Simulation summary

Task: estimate the r2SCAN result for Lu₁₇Al₁₅O₄₈ (space group No. 2).
Answer: average volume per atom 10 Å³/atom